| Crystal | Space group | System | Theory | Remark | Result |
|---|---|---|---|---|---|
| quartz (SiO2) | P3221, No. 154 | S(O)-B(Si) associate, charge-state-specific ground-state geometry | r2SCAN meta-GGA | not checked against measurements | lowest principal value of the elastic dipole (positive if it expands the crystal) (charge -1, Fermi level at the valence band top) -2.3 eV; middle principal value of the elastic dipole (positive if it expands the crystal) (charge -1, Fermi level at the valence band top) -1.2 eV; highest principal value of the elastic dipole (positive if it expands the crystal) (charge -1, Fermi level at the valence band top) 8.6 eV |
| ZrO2 | P21/c, No. 14 | baddeleyite structure, a < b < c, β = 99°, (110)[001] shear, all other stress components relaxed | DFT (PBEsol) | - | true shear stress (at 15.8% shear strain) 11.1 GPa; true shear stress (at 16.6% shear strain) 11.4 GPa |
| diamond (C) | - | C(i)-Mg(C) associate, charge -1, spin 1/2, about Cs symmetry, nucleus: C with 4 C at 1.38 to 1.55 Å, 1.38 Å from the atom with the most spin | HSE06 hybrid DFT | - | isotropic ¹³C hyperfine coupling a -25.5 MHz; axial ¹³C hyperfine coupling b (A∥ = a + 2b) -1.73 MHz; net spin on the atom (in its Voronoi cell) 0.001 electrons; net s spin on the atom (in its PAW sphere) -0.004 electrons; net p spin on the atom (in its PAW sphere) -0.016 electrons |
| ZrHfO4 | Pc, No. 7 | La(Hf)-F(O) associate, ordered alloy, ground-state structure in each charge state | HSE06 hybrid DFT | not checked against measurements | lowest principal value of the elastic dipole (positive if it expands the crystal) (charge 0) 15.2 eV; middle principal value of the elastic dipole (positive if it expands the crystal) (charge 0) 19.6 eV; highest principal value of the elastic dipole (positive if it expands the crystal) (charge 0) 21.2 eV |
| amorphous In-Ga-Zn oxide (In:Ga:Zn = 1:2:1) | - | Ga atom (bonded to 4 O; to 5 O without the defect; 2.29 Å from the defect) at an O vacancy (charge +2; the missing O was bonded to 1 In, 2 Ga and 1 Zn; nearest metals In at 2.2 Å, Ga at 2.3 Å, Ga at 2.3 Å, Zn at 2.4 Å and Ga at 3.2 Å) | r2SCAN meta-GGA | such values missed their lab check; a learned potential made the glass; includes a lasting rearrangement of the glass | quadrupole coupling C_Q of ⁷¹Ga 17.6 MHz; field-gradient asymmetry η 0.74 |
| glassy Ga2O3 | - | O atom (bonded to 3 Ga; 3.76 Å from the defect) at an O vacancy (charge 0; the missing O was bonded to 4 Ga; nearest metals Ga at 2.0 Å, Ga at 2.1 Å, Ga at 2.3 Å, Ga at 2.3 Å and Ga at 3.1 Å) | LAK on r2SCAN geometries | such values missed their lab check; a learned potential made the glass | quadrupole coupling C_Q of ¹⁷O 4.51 MHz |
| reaction SiH3Cl* → SiH3* + Cl* on Si-terminated IrSi(011) (axes b < a < c) precovered with 4.4 PF3 per nm² | - | periodic surface cell of 1.57 square nanometres | RPBE//rev-vdW-DF2 | only an estimate, as no saddle converged; the reactant is unbound in this method, so this means little | activation barrier from the adsorbed reactant 1.47 eV |
| amorphous phase of In-Ga-Zn-O with 1:3:2 cation stoichiometry | - | O atom (bonded to 1 In, 1 Ga and 1 Zn at 1.86 to 2.08 Å), quenched structure 6, no defects | HSE06 on r2SCAN geometries | such values missed their lab check; a learned potential made the glass | quadrupole coupling C_Q of ¹⁷O 6.83 MHz |
| Cl on O's site in amorphous In-Zn oxide (In:Zn = 5:1) | - | at an O site originally bonded to In at 2.04 Å, In at 2.11 Å, In at 2.15 Å | HSE06 (relaxed in HSE06) | a learned potential made the glass; not checked against measurements; one site in one model | Fermi level, counted upwards from the conduction band minimum, at which the ion takes two electrons and parts into a neutral O vacancy and a distant ion (charge +1) 0.85 eV |
| clean TiC(100) slab | - | etch step CF4(g) → CF3 (near the surface, with no covalent bond to it) + F (on 1 Ti) (CF4 breaking its C-F bond), in-plane supercell area: 1.21 nm2 | transition-state theory on rev-vdW-DF2//r2SCAN+rVV10 | not checked against measurements | log10 of the rate of crossing the barrier in s⁻¹ (from the gas at 1 Torr, per free site, 25 °C) -20.1; log10 of the rate of crossing the barrier in s⁻¹ (from the gas at 1 Torr, per free site, 250 °C) -9.8; log10 of the rate of crossing the barrier in s⁻¹ (from the gas at 1 Torr, per free site, 600 °C) -4.1; log10 of the rate constant of crossing the barrier in s⁻¹ (from the adsorbed state, 25 °C) -12.5; log10 of the rate constant of crossing the barrier in s⁻¹ (from the adsorbed state, 250 °C) -1.3 |
| the transition state of the gas-phase protolysis RuOF4 + CH3CH(CH3)OH → RuO(CH3CH(CH3)O)F3 + HF | - | singlet path | ωB97X-D3(BJ) | - | magnitude of the imaginary frequency 772 cm-1; total Hirshfeld charge on the first reactant's atoms -0.14 e |
| cubic Y2O3 | Ia-3 | F on O's site next to Zr on Y's site, charge -1, spin 1/2, on the Y site with 6 O at a mean 2.28 Å, about C1 symmetry, nucleus: F with 3 Y at 2.27 to 2.38 Å, part of the defect, 2.31 Å from the atom with the most spin | HSE06 hybrid DFT | in a test radical the isotropic part was over 25% off the all-electron value | isotropic ¹⁹F hyperfine coupling a 10.9 MHz; axial ¹⁹F hyperfine coupling b (A∥ = a + 2b) 2.05 MHz |
| reaction Ti(N(CH3)2)2Cl2* → Ti(CH3NCH2)(N(CH3)2)Cl2* + H* on Si-terminated C54-TiSi2(111) precovered with 17.6 Ti per nm² | - | periodic surface cell of 1.36 square nanometres | harmonic transition-state theory on rev-vdW-DF2 | this method missed its lab check on clean surfaces' barriers; may be too fast, as any rise to the separated fragments isn't counted | log10 of the reaction probability per collision from the gas (300 °C) 0.0 |
| O/Ir(100) (single adatom) | - | - | transition-state theory on PBEsol with r2SCAN+rVV10's prefactor | the same calculation in r2SCAN+rVV10 missed its lab check on barriers | rate per path of hopping in the easiest direction (25 °C) 5.5e+07 s⁻¹; rate per path of hopping in the easiest direction (100 °C) 6.1e+08 s⁻¹; rate per path of hopping in the easiest direction (250 °C) 9.6e+09 s⁻¹; rate per path of hopping in the easiest direction (400 °C) 4.4e+10 s⁻¹ |
| amorphous phase of In-Ga-Zn-O with 1:3:6 cation stoichiometry | - | O atom (bonded to 1 Ga and 3 Zn; 3.06 Å from the defect) at interstitial H (charge +1; as a hydroxyl; nearest metals Zn at 2.2 Å, Zn at 2.4 Å, Ga at 2.4 Å, In at 2.7 Å and Zn at 2.8 Å) | r2SCAN meta-GGA | not checked against measurements; a learned potential made the glass; without the cell's charged background, about 0.2 eV higher per unit of positive charge; with the core hole its sign may differ | initial-state O 1s binding-energy shift (relative to its element's mean in the defect-free film) -0.22 eV; initial-state O 1s binding-energy shift (relative to the same atom without the defect) 0.21 eV |
| ZnSnO3 with an amorphous structure | - | reaction Zn-O + H2O → Zn-OH + H-O of one molecule with one Zn-O bond, at one 1.98 Å bond picked for a low product, with the attacked Zn bonded to 5 O, and the leaving O to 2 Zn and 2 Sn at angles of 94°, 102° and 108° to the bond | transition-state theory on r2SCAN+rVV10 | not checked against measurements; a learned potential made the glass; other bonds change too; the search is unsure in glasses with a metal; the attacked bond doesn't fully break; no tunnelling or back reaction | log10 of the rate per bond in s⁻¹ (in equilibrium with the gas at 1 bar, 400 °C) -2.9; log10 of the rate per bond in s⁻¹ (in equilibrium with the gas at 1 bar, 900 °C) 0.4 |